Computed values

Q: What does r²SCAN, without spin-orbit coupling, at 300 K give for orthorhombic Cs2BaNb2O7 (Fmm2)?
A: The electron density-of-states effective mass is 1.91 m₀ and the hole density-of-states effective mass is 5.74 m₀.

When SiC (α, wurtzite, P63mc) is measured, the electron mass is 0.6 m_e.
Task: estimate the r²SCAN+rVV10 result for 2H-SiC (P63mc).
Answer: electron density-of-states effective mass 0.57 m₀, hole density-of-states effective mass 1.99 m₀, minimum directional electron effective mass 0.26 m₀, effective electron mass mn* in the direction of largest mass 0.43 m₀, splitting between the spin-up and spin-down conduction band minima 0.00 eV and minimum VB1–VB2 splitting over states near the VBM 0.00 eV

Task: estimate the r²SCAN result for monoclinic Cu2CdSiSeS3 (Cm).
Answer: electron density-of-states effective mass 0.20 m₀, hole density-of-states effective mass 2.00 m₀, smallest vertical gap to the next band up among states near the conduction band edge 0.85 eV, minimum directional electron effective mass 0.20 m₀, effective electron mass mn* in the direction of largest mass 0.22 m₀ and splitting between the spin-up and spin-down conduction band minima 0.00 eV

Task: estimate the r²SCAN+rVV10 result for beta-NaGaO2.
Answer: electron density-of-states effective mass 0.37 m₀, hole density-of-states effective mass 3.86 m₀, smallest vertical gap to the next band up among states near the conduction band edge 3.40 eV, minimum directional electron effective mass 0.36 m₀, effective electron mass mn* in the direction of largest mass 0.39 m₀ and splitting between the spin-up and spin-down conduction band minima 0.00 eV

Task: estimate the a calculation of effective masses (r²SCAN on HSE06's structure, without spin-orbit coupling) result for wurtzite-derived CdGeN2.
Answer: electron density-of-states effective mass 0.16 m₀, hole density-of-states effective mass 4.71 m₀, average hole effective mass 1.51 m₀, smallest vertical gap to the next band up among states near the conduction band edge 2.95 eV, minimum directional electron effective mass 0.16 m₀ and effective electron mass mn* in the direction of largest mass 0.17 m₀

Q: What does r²SCAN+rVV10, without spin-orbit coupling, at 300 K give for ZnAlAsS (Pmn21)?
A: The electron density-of-states effective mass is 0.56 m₀ and the hole density-of-states effective mass is 1.14 m₀.

Q: What does r²SCAN give for Ba2Lu2O5 (Pbam)?
A: The electron density-of-states effective mass is 0.94 m₀, the hole density-of-states effective mass is 6.08 m₀, the smallest vertical gap to the next band up among states near the conduction band edge is 0.21 eV, the minimum directional electron effective mass is 0.67 m₀, the effective electron mass mn* in the direction of largest mass is 1.25 m₀ and the splitting between the spin-up and spin-down conduction band minima is 0.00 eV.

Q: What does r²SCAN give for tetragonal Sr3In2O6 (I4/mmm)?
A: The electron density-of-states effective mass is 0.36 m₀, the hole density-of-states effective mass is 2.01 m₀, the smallest vertical gap to the next band up among states near the conduction band edge is 1.95 eV, the minimum directional electron effective mass is 0.29 m₀, the effective electron mass mn* in the direction of largest mass is 0.67 m₀ and the splitting between the spin-up and spin-down conduction band minima is 0.00 eV.

Task: estimate the a calculation of effective masses (r²SCAN on HSE06's structure, without spin-orbit coupling) result for trigonal SrCu2GeS4 (P3_121).
Answer: electron density-of-states effective mass 0.49 m₀, hole density-of-states effective mass 1.46 m₀, average hole effective mass 1.16 m₀, smallest vertical gap to the next band up among states near the conduction band edge 0.44 eV, minimum directional electron effective mass 0.44 m₀ and effective electron mass mn* in the direction of largest mass 0.44 m₀

Q: What does r²SCAN+rVV10 give for tetragonal ordered Mg0.5Zn0.5SiP2 (I-4)?
A: The electron density-of-states effective mass is 0.36 m₀, the hole density-of-states effective mass is 0.55 m₀, the smallest vertical gap to the next band up among states near the conduction band edge is 0.74 eV, the minimum directional electron effective mass is 0.29 m₀, the effective electron mass mn* in the direction of largest mass is 0.56 m₀ and the splitting between the spin-up and spin-down conduction band minima is 0.00 eV.

Task: estimate the r²SCAN result for monoclinic Ca2Sn3O8 (C2/m).
Answer: electron density-of-states effective mass 0.38 m₀, hole density-of-states effective mass 14.19 m₀, smallest vertical gap to the next band up among states near the conduction band edge 3.26 eV, minimum directional electron effective mass 0.33 m₀, effective electron mass mn* in the direction of largest mass 0.44 m₀ and splitting between the spin-up and spin-down conduction band minima 0.00 eV

Task: estimate the r²SCAN+rVV10 result for 2H delafossite AgAlO2.
Answer: electron density-of-states effective mass 0.66 m₀, hole density-of-states effective mass 17.20 m₀, smallest vertical gap to the next band up among states near the conduction band edge 1.45 eV, minimum directional electron effective mass 0.27 m₀, effective electron mass mn* in the direction of largest mass 1.08 m₀ and splitting between the spin-up and spin-down conduction band minima 0.00 eV